Calculated properties

monoclinic Pd2PbBi (space group Cm, monoclinic) by r2SCAN meta-GGA → bismuth 6s occupation number per atom 1.8, occupied Bi 6s band centre relative to E_F -10.90 eV, bismuth 6p occupation number per atom 3.0, occupied Bi 6p band centre relative to E_F -3.33 eV